Simulation summary

Task: estimate the rev-vdW-DF2 result for N₂O on CH₂CHCHCH₂-precovered Mo(110) (1.8 CH₂CHCHCH₂/nm²) (lateral cell area: 1.12 nm²) (remark: the layer rearranges into a higher form than its reference, and a lower one may exist; an adsorbed state may be short-lived; it may split as it lands; the layer has a lower arrangement that the search missed).
Answer: net Bader charge on the adsorbate -1.69 e, work function change on adsorption 0.29 eV and highest harmonic wavenumber of the adsorbate 980 cm-1

Q: What does rev-vdW-DF2 give for SiH₃SiHSiH₃ adspecies on the Si termination of Mo₅Si₃(110)?
A: The net Bader charge on the adsorbate is -0.51 e, the work function change on adsorption (one adsorbate per 1.01 nm²) is -0.30 eV and the highest harmonic wavenumber of the adsorbate is 2152 cm-1.

Task: estimate the r²SCAN+rVV10 result for GeH₄ adsorbed on GaN(0001) with NH₂ on 3/4 of the top Ga atoms and NH₃ on the remaining 1/4 (associative (non-dissociative) adsorption at 0.95 nm⁻²) (remark: the slab has an unscreened polarization field).
Answer: net Bader charge on the adsorbate 0.00 e and vacuum level shift on adsorption 0.07 eV

Q: What does rev-vdW-DF2 give for SiH₂Cl_ad on the CoSi(100) facet terminated by both Co and Si and already bearing CH₂CHCH₂ at a surface density of 3.4 nm⁻² (lateral cell area: 1.17 nm²) (remark: the layer rearranges into a higher form than its reference, and a lower one may exist)?
A: The net Bader charge on the adsorbate is -0.09 e, the work function change on adsorption is 0.20 eV and the highest harmonic wavenumber of the adsorbate is 2098 cm-1.

Q: What does rev-vdW-DF2 give for CH₃CHI on CH₃-precovered Ru(0001) (5.9 CH₃/nm²) (lateral cell area: 1.02 nm²) (remark: an adsorbed state may be short-lived)?
A: The net Bader charge on the adsorbate is -0.14 e, the work function change on adsorption is 0.03 eV and the highest harmonic wavenumber of the adsorbate is 3020 cm-1.

Task: estimate the r²SCAN+rVV10 result for GaEt3 adsorbed on α-cristobalite SiO2(101) with 4.9 F per nm² (associative (non-dissociative) adsorption at 0.61 nm⁻²).
Answer: net Bader charge on the adsorbate 0.02 e and vacuum level shift on adsorption -0.01 eV

Task: estimate the rev-vdW-DF2 result for Zn(C₂H₅)₂ adsorbed on a Rh(111) slab already carrying 2.5 Me-amd per nm² (1.57 nm² cell, Me-amd: N,N'-dimethylacetamidinate) (remark: it may split as it lands).
Answer: net Bader charge on the adsorbate -0.09 e, work function change on adsorption 0.21 eV and highest harmonic wavenumber of the adsorbate 3007 cm-1

Q: What does rev-vdW-DF2 give for SiCl3 adsorbed on Ni-terminated δ-Ni2Si(100) (axes b < a < c) precovered with 1.9 PF3 per nm² (1.05 nm² cell)?
A: The net Bader charge on the adsorbate is -0.05 e, the work function change on adsorption is 0.18 eV and the highest harmonic wavenumber of the adsorbate is 522 cm-1.

Task: estimate the rev-vdW-DF2 result for SiH adsorbed on Si-terminated Mo3Si(110) precovered with 17.7 F per nm² (1.35 nm² cell) (remark: the surface itself rearranges; the layer rearranges into a higher form than its reference, and a lower one may exist; an adsorbed state may be short-lived).
Answer: net Bader charge on the adsorbate 0.21 e, work function change on adsorption 0.01 eV and highest harmonic wavenumber of the adsorbate 2184 cm-1

Q: What does rev-vdW-DF2 give for CH3NH adsorbed on Pt(111)?
A: The net Bader charge on the adsorbate is -0.06 e, the work function change on adsorption (one adsorbate per 1.29 nm²) is -0.69 eV and the highest harmonic wavenumber of the adsorbate is 3314 cm-1.

Q: What does rev-vdW-DF2 give for SiH4 adsorbed on Si-terminated tetragonal MoSi2(112) precovered with 5.6 I per nm² (1.24 nm² cell) (remark: the surface itself rearranges; the search may have missed a lower arrangement of the layer)?
A: The net Bader charge on the adsorbate is -0.03 e, the work function change on adsorption is 0.03 eV and the highest harmonic wavenumber of the adsorbate is 2180 cm-1.

Q: What does r²SCAN+rVV10 give for (benzene)(1,3-cyclohexadiene)ruthenium adsorbed on bare θ-TaN(0001), ending in Ta (associative (non-dissociative) adsorption at 1.12 nm⁻²) (remark: the program warned about an electronic state; partly dissociated, with a bond stretched by over 18%; the surface is metastable, as it has a lower form)?
A: The net Bader charge on the adsorbate is -3.20 e and the work function change on adsorption is -1.87 eV.